DFT results

[r2SCAN] MgSeO3·2H2O (space group #14), (011)-oriented surface, top layer OH (out of O2H), then 2 H, O (out of O2H) and O: occupied surface-state energy relative to the VBM = 0.20 eV, tensile surface stress τ averaged over in-plane directions = 0.0 N/m
[HSE06] SrC2-II (space group #15), (10-1)-oriented surface, top layer C, then Sr, from the bulk band edges: electron affinity = 2.41 eV
[r2SCAN] RuGa3 (space group #136), (111)-oriented surface, top layer half a plane of Ga, then Ga, from the bulk band edges: electron affinity = 4.00 eV
[r²SCAN+rVV10] MgAl2S4 (space group #166): monolayer thickness between outermost atomic centers = 8.98 Å, single-layer strain on separation from the parent crystal = 0.0 %, bulk interlayer spacing = 12.21 Å, shortest interatomic distance between layers = 3.88 Å
[r²SCAN with HSE06 band edges] ζ-Nb2O5, Va_O, at (0.11, 0.45, 0.97), Wyckoff 8f, defect E_form minimized over allowed chemical potentials (remark: further charges may be stable): formation energy E_f of the defect with charge +2 for a Fermi level at the top of the valence band = -5.14 eV, formation energy E_f of the defect with charge +1 for a Fermi level at the top of the valence band = -1.70 eV
[r2SCAN] Sc2InSe4 (space group #63), (001)-oriented surface, top layer half a plane of InSe, then Se: electron work function = 4.59 eV
[r2SCAN] TiTaC2 (space group #166), (10-14)-oriented surface, top layer TiTaC2, then TiTaC2: tensile surface stress τ averaged over in-plane directions = 4.2 N/m
[PBE0] cubic Y2O3 (space group Ia-3), Ca on Y's site next to Ge on Y's site: charge-state transition level (2+/+) referenced to the VBM = 0.92 eV, charge-state transition level (+/0) referenced to the VBM = 1.34 eV, charge-state transition level (0/2-) referenced to the VBM = 4.34 eV